Computed values

HSE06 ΔSCF on r2SCAN+rVV10 geometries run on bare m-HfO2(001) surface, surface Hf atom (bonded to 5 O, and to O of the adsorbate; 0.8 Å below the adsorbate-free surface's top heavy atom) beside reacted O3 (split into O2 (on Hf) and O (on Hf and O)), coverage 0.95 per nm² (remark: its lab check passed, but had no case like this; the surface is metastable, as it has a lower form; other products may be lower; less sure for a transition metal in a compound) finished: Hf 4f7/2 core-level shift with respect to the substrate line = -0.03 eV